## Hg2NaF5 (Cmcm)
DFT-r2SCAN results
volume per atom: 17.8 A^3/atom

## Ba2Sr2Ga3 (C2/m)
DFT-r2SCAN results
NN Ga–Ga separation: 2.62 Å
distance between the nearest strontium and gallium atoms: 3.31 Å
distance between the nearest barium and gallium atoms: 3.44 Å

## bismuth phosphate (P21/m)
DFT-r2SCAN results
C44: 37.9 GPa
C55: 68.7 GPa
C66: 20.2 GPa
C15: 16.7 GPa
C25: 15.3 GPa
C35: 35.7 GPa

## AlAgP2S6 (C2)
r2SCAN+rVV10 results
hole eff. mass (b direction): 0.52 m_0
hole mass 18° off [101]: 1.1 m_0
hole mass 11° off [10−1]: 3.0 m_0

## Mo3Ti (Immm)
DFT-r2SCAN results
E_form: -0.13 eV atom⁻¹

## Ir3RhCa2As4 (P-4m2)
DFT-r2SCAN results
R at λ = 450 nm: 41 %
R at λ = 550 nm: 48 %
R at λ = 633 nm: 55 %
R at λ = 650 nm: 56 %

## SrPaO2N (I4/mcm)
DFT-r2SCAN results
convex hull distance ΔE_hull: 25 meV per atom
cohesive energy (E_coh): 6.71 eV atom⁻¹
mass density: 7.58 g cm⁻³
E_form (SOC): -2.995 eV atom⁻¹

## Pb2(OH)2BrCl (Cm)
r2SCAN shifted to the HSE06 gap results
direct absorption edge (α = 1 μm⁻¹): 3.61 eV
theoretical absorption edge offset above Eg: 0.02 eV
direct absorption edge (α = 10 μm⁻¹): 4.50 eV
optical absorption coefficient for vertical transitions at a wavelength of 589 nm: 0.00 per μm
photovoltaic efficiency limit of a 0.5 μm film from direct optical transitions: 0.8 %